Computed values

Sr$_{4}$SbTe$_{2}$Cl (I4/mmm, No. 139); PBEsol (remark: without LO-TO splitting); maximum zone-center phonon frequency (no LO-TO splitting) 140 cm-1
Ba$_{3}$Al$_{4}$ (Immm, No. 71); PBEsol (remark: without LO-TO splitting); maximum zone-center phonon frequency (no LO-TO splitting) 312 cm-1